First-principles data

DD-r²SCAN run on α-aluminum(III) oxide, Pt(Al), total magnetic moment 0 μB for q = +1 and 1 μB for q = 0 (remark: such values missed their lab check) finished: PL band width W(0 K) for electron capture by the +1 state = 0.87 eV, emission FWHM at 0 K for hole capture in charge state 0 = 0.80 eV
DD-r²SCAN run on baddeleyite-type hafnium(IV) oxide, Sn(Hf)–Ta(Hf) complex, total magnetic moment 1 μB for q = 0 and 0 μB for q = -1 (remark: one charge is never the lowest (negative U); such values missed their lab check) finished: PL band width W(0 K) for electron capture by the 0 state = 0.52 eV